When CdIn2GeAs4 (I-42m) is calculated with r²SCAN+rVV10, the mean Bader charge (Cd) is 0.56 e, the mean Bader charge (In) is 0.82 e, the mean Bader charge (Ge) is 0.57 e and the mean Bader charge (As) is -0.69 e.

We ran r²SCAN+rVV10 on the barium strontium telluride Ba2SrTe3 (Immm) and found that its mean Bader charge (Ba) is 1.41 e, its mean Bader charge (Sr) is 1.50 e and its mean Bader charge (Te) is -1.44 e.

When RaBe(PO4)F (Cc) is calculated with DFT (r2SCAN), the mean Bader charge (Ra) is 1.76 e, the mean Bader charge (Be) is 1.77 e, the mean Bader charge (P) is 3.88 e, the mean Bader charge (O) is -1.63 e and the mean Bader charge (F) is -0.90 e.

We ran DFT (r2SCAN) on Sc2Ga3 (Fdd2) and found that its mean Bader charge (Sc) is 1.45 e and its mean Bader charge (Ga) is -0.97 e.

We ran DFT (r2SCAN) on Heusler Co2ZnGe and found that its mean Bader charge (Co) is -0.16 e, its mean Bader charge (Zn) is 0.34 e and its mean Bader charge (Ge) is -0.02 e.

When intermetallic SrLa3Au2 (Pmc2_1) is calculated with DFT (r2SCAN), the mean Bader charge (Sr) is 1.22 e, the mean Bader charge (La) is 1.09 e and the mean Bader charge (Au) is -2.25 e.

We ran DFT (r2SCAN) on Ca2Rh3As (R-3m) and found that its mean Bader charge (Ca) is 1.32 e, its mean Bader charge (Rh) is -0.72 e and its mean Bader charge (As) is -0.48 e.

When the yttrium ruthenium gallium silicide Y3RuGa3Si2 (P-62m) is calculated with DFT (r2SCAN), the mean Bader charge (Y) is 1.61 e, the mean Bader charge (Ru) is -1.28 e, the mean Bader charge (Ga) is -0.14 e and the mean Bader charge (Si) is -1.56 e.

When the niobium nickel telluride Nb2NiTe5 (Cmcm) is calculated with r²SCAN+rVV10, the mean Bader charge (Ni) is -0.16 e, the mean Bader charge (Nb) is 1.29 e and the mean Bader charge (Te) is -0.48 e.

We ran DFT (r2SCAN) on intermetallic Pd2Ag3Au4 (C2/m) and found that its mean Bader charge (Pd) is -0.04 e, its mean Bader charge (Ag) is 0.23 e and its mean Bader charge (Au) is -0.16 e.

We ran r²SCAN+rVV10 on C32H22As2N4O2 (P-1) and found that its mean Bader charge (C) is 0.05 e, its mean Bader charge (H) is 0.08 e, its mean Bader charge (As) is 2.01 e, its mean Bader charge (O) is -1.19 e and its mean Bader charge (N) is -1.28 e.

When ScZn3 (Pnma) is calculated with DFT (r2SCAN), the mean Bader charge (Sc) is 1.54 e and the mean Bader charge (Zn) is -0.51 e.